We ran HSE06 ΔSCF on r2SCAN+rVV10 geometries on an Al atom (in AlHO; bonded to O, and to 3 O of the surface) of the adsorbed product of the step (O)2AlMe* + H2O → (O)2Al(OH)* + CH4 (earlier: AlMe3 monomer binds at O-H and loses Me as CH4, then the grafted group loses Me as CH4 to another O-H) on hydroxylated α-Al<sub>2</sub>O<sub>3</sub>(0001) (15.3 bridging OH/nm²) (adsorbate coverage of 0.73 per nm²) (remark: not checked against measurements; the product may have lower forms) and found that its Al 2p3/2 core-level shift vs. Al bonded to 3 C in gas-phase Al(CH3)3 is -1.57 eV.